First-principles data

DFT-HSE06 gives the S_O-Zn_Ga complex in monoclinic Ga₂O₃ a metastable charge-state transition level (4+/3+) referenced to the VBM of 0.46 eV, a metastable charge-state transition level (4+/3+) under the CBM of 3.72 eV, a metastable charge-state transition level (3+/2+) referenced to the VBM of 2.38 eV, a metastable charge-state transition level (3+/2+) under the CBM of 1.80 eV, a metastable charge-state transition level (2+/+) referenced to the VBM of 1.09 eV and a metastable charge-state transition level (2+/+) under the CBM of 3.10 eV.

DFT-HSE06 predicts that CsSH (110) in I4/m (H termination above Cs₂S₂, from the bulk band edges) has an IP of 4.99 eV.

DFT-r2SCAN gives a self-trapped hole (STH) in V₂O₃(SeO₄)₂ in C2/c a trapping energy E_trap of 0.67 eV, an energy level above the valence band maximum of 1.78 eV, an energy cost of the lattice distortion of 1.11 eV and a hopping activation energy Ea of 0.43 eV.

DFT-HSE06 gives a N_C center in 3C-SiC in F-43m (remark: shallow levels aren't counted) a q (only stable state) of 1 e.

DFT-HSE06 gives the (1-10) surface of Tm2(C2O4)3·6H2O in P-1 (ending in 3 H over OH2 (out of O3H2), H, 2 O, 2 O (out of O3H2) and C, from the bulk band edges) (remark: 4f levels left out) a conduction band minimum below the vacuum level of 1.89 eV.

DFT-r2SCAN gives a V_O× center in Ag₂Cu₂O₃ in I4₁/amd (in the oxygen-rich limit, 8e position at fractional coordinates 0, 0.25, 0.14) a defect formation energy of 1.91 eV.

DFT-r2SCAN gives Sc₂Mg₂Ag₂AuZn (001) in P-4m2 (ScMg termination above AgAu) an E_vac − EF of 3.28 eV.

DFT-r2SCAN predicts that vacancy-mediated oxygen self-diffusion in Sc₂O₃ (bixbyite, +2 charge state) (remark: not checked against measurements) has an activation barrier for one jump of 2.84 Å (third-shortest jump length) of 0.63 eV.

r²SCAN with HSE06 band edges gives S on As's site in MgAs4 in P41212 (site 8b at 0.02 0.9 0.13) a 300 K emission peak width (FWHM) for capture of a VBM hole by the 0 charge state of 0.37 eV.

r²SCAN with HSE06 band edges gives a Tiᵢ center in ordered Zr₀.₅Ti₀.₅O₂ in P2/c (remark: further charges may be stable) a charge-state transition level (+/0) referenced to the VBM of 3.88 eV and a charge-state transition level (+/0) under the CBM of 0.86 eV.

DFT-r2SCAN gives the (001) surface of Ca2NiRuO6 in C2/m (ending in O over Ca) an E_vac − EF of 4.61 eV.

DFT-HSE06 predicts that indium hopping between interstitial positions in SnO₂ in P4₂/mnm (rutile, +3 charge state) has an energy barrier for migration along [0 0 1] of 0.43 eV.

r²SCAN with HSE06 band edges predicts that a N_S center in RbIn₅S₈ in C2/m (4i site at (0.08, 0, 0.63)) has a no. of unpaired electrons for defect charge +3 of 0.00, a no. of unpaired electrons for defect charge +2 of 1, a no. of unpaired electrons for defect charge +1 of 0.00 and a no. of unpaired electrons for defect charge -1 of 0.00.

DFT-r2SCAN predicts that a random alloy of Gd0.25Er0.75VO4 in I41/amd has an average nearest-neighbor distance d(Gd–O) of 2.39 angstrom and an average nearest-neighbor distance d(Er–O) of 2.34 angstrom.

DFT-r2SCAN gives a V_Pd× center in Mn₃PdN antiperovskite (Pd-rich growth conditions) a defect formation energy without geometry optimisation of 2.33 eV and a change in net magnetisation of 0.6 μB.

r²SCAN with HSE06 band edges predicts that a Hᵢ center in Ba₂Si in Pnma (under the most favorable growth conditions for the defect) has an E_form at the VBM (q = +1) of 0.32 eV, an E_form at the VBM (q = 0) of 0.62 eV and an E_form at the VBM (q = -1) of 0.94 eV.

r²SCAN with HSE06 band edges gives a V_Ge center in Be₂Ge₂AsP₃ in C2 (remark: further charges may be stable) a no. of unpaired electrons for defect charge +1 of 1 and a no. of unpaired electrons for defect charge 0 of 0.00.

DFT-r2SCAN gives D019 Ni₃Sn (10-11) (2 Ni termination above NiSn) a scalar surface stress ½ Tr f (positive if tensile) of 1.3 N/m.

DFT-r2SCAN gives the (001) surface of FeRuO4 in P21/c (ending in O over O and FeRu) a local magnetic moment of the topmost Ru atoms of 1.04 μB and a local magnetic moment of the topmost Fe atoms of 3.41 μB.

DFT-HSE06 predicts that ordered MgTe₀.₇₅Se₀.₂₅ (001) in P-4m2 (a half-occupied layer of Mg termination above Se, from the bulk band edges) has a conduction band minimum below the vacuum level of 4.54 eV.

r²SCAN with HSE06 band edges gives interstitial Si in α-Si3N4 in P31c (in the growth that favours it most) (remark: further charges may be stable) a defect formation energy E^f for a mid-gap Fermi level of 5.67 eV.

DFT-r2SCAN gives the (101) surface of Ba2RhPdIn6 in Immm (ending in half a plane of Pd over 2 In) an E_vac − EF of 3.69 eV.

r²SCAN+rVV10 gives a V_In× center in Ag₃CuIn₄Te₈ in P-4 (2g (0, 0.5, 0.75), indium-rich growth) a defect formation energy of 2.48 eV.

DD-RSH-CAM predicts that Y on Cd's site in CdTe in P6422 has a charge-state transition level (+/0) referenced to the VBM of 1.13 eV and a charge-state transition level (+/0) under the CBM of 0.00 eV.